| crystal | space group | functional | magnetization M [Bohr magnetons per atom] |
|---|---|---|---|
| Ba7PbCu4Ir4O24 | P2 | r2SCAN+U | 0.00 |